First-principles data

crystal  symmetry  case  functional  calculated energy band gap [eV]
SnPb₂SiGe₄  Amm2, no. 38  -0.75% biaxial strain in the (010) plane  r2SCAN  0.0
PbCrSi  C2, no. 5  -  PBE  0.0
Na₂Li₂Ta₃NbO₁₂  R3, no. 146  -  HSE06@PBE  5.1
tetragonal perovskite KNbO₃  -  +1.6% uniaxial strain along [100]  HSE06  2.8